Within GFN1-xTB (tight binding), Ga₂InSbN₄ (P4̄2m) (remark: without LO-TO splitting) is found to have a top zone-centre optical mode of 549 cm^-1.